Computed values

Formula  Symmetry  Case  Theory  Remark  Result
(010) AgAlZr surface  Cmcm, #63  8.0 Å film  DFT-r2SCAN  -  avg. NN distance rNN 2.706 Å; z_max − z_min of the slab's atomic positions 6.677 Å; closest atom–atom distance 2.578 Å
(110) Co8Si surface  I4/mmm, #139  10.4 Å film  DFT-r2SCAN  -  avg. NN distance rNN 2.444 Å; z_max − z_min of the slab's atomic positions 8.681 Å; closest atom–atom distance 2.438 Å
GaRu2Sc4Zn  R-3m, #166  Sn_Zn, 1 in 4  MACE-MPA-0 (machine-learned potential)  -  substitutional energy -0.19 eV
Ni2Sc2Se7  Fd-3m, #227  -  mBEEF  doubtful: it includes the strain energy of another functional's geometry  E_f -0.83 eV per atom
Sc2AgAuSn2S8  Imm2  -  MACE-MPA-0+D3(BJ) (machine-learned potential)  -  average volume per atom 21.6 Å³/atom
TiTaPtAl3  Amm2  (010) surface, 11.6 Å film  HISS  -  electronic density of states near the Fermi level (within about 0.2 eV) 0.344 states/eV per atom
tetragonal zircon BiVO4  I41/amd  Re substituting for Bi, 1 in 6  mBEEF  -  total magnetic moment per cell 2 Bohr magnetons; maximum local spin moment 1.720 Bohr magnetons
Au8In3La3  C2/m, #12  neutral V_Au (6-fold site), 28-atom cell, from the pure elements  PET-OMat-S (machine-learned potential)  -  formation energy E_f 0.87 eV
Hf4NiPd3Ti4  Pm, #6  -  DFT-r2SCAN  -  mass density 9.947 g/cm³; avg. NN distance rNN 2.543 Å; a-axis length 6.444 Å; unit-cell parameter b 4.354 Å; unit-cell edge length c 7.637 Å; lattice angle β of the conventional cell 90.17 deg
ordered TiV4Ge0.5Si2.5  P1, #1  -  DFT-HSE06  -  electronic density of states near the Fermi level (within about 0.4 eV) 0.560 states/eV per atom
(11-20) CaRhSb2 surface  R3m, #160  4.3 Å film  mBEEF  doubtful: it includes the strain energy of another functional's geometry  E_surf 0.80 J m-2
CaPbS4Sr2  P2/m, #10  -  DFT-PBEsol  -  bulk modulus B 57 GPa
MgPbS2  R-3m  -  DFT-r2SCAN  -  CBM effective mass 0.33 m₀
(0001) Co2CuSc4 surface  R-3m, #166  14.1 Å film  DFT-r2SCAN  -  E_surf 1.12 J m-2
CuNbPt  P-6m2, #187  -  DFT-PBEsol  -  elastic-constant Debye temperature TD 346.1 K
ZrSnS4  P21  (100) surface, 18.7 Å film  DFT-HSE06  -  ionization potential (IP) 7.10 eV